Experimentally, Cd0.75Hg0.25Te (alloy, F-43m) has an optical gap of 1.03 eV (film, electrodeposited, annealed at 300 C, optical absorption).
Q: What does HISS give for Cd3HgTe4 in P3m1, no. 156?
A: The calculated minimum direct band gap is 1.247 eV.

Task: estimate the HSE result for the (001) surface plane of foordite (SnNb2O6) (slab thickness = 5.6 Å) (remark: doubtful: the cells may differ in a second way, such as a distortion that only some of them made, so their differences needn't come from the stated change).
Answer: calculated minimum direct band gap 4.245 eV

Q: What does HSE give for the PbCd3S4 (010) surface in Cm, no. 8 (slab thickness = 4.2 Å)?
A: The calculated minimum direct band gap is 3.310 eV.

Task: estimate the HSE result for the GaAlS3 (010) surface in Pnma, no. 62 (slab thickness = 3.6 Å).
Answer: calculated minimum direct band gap 3.807 eV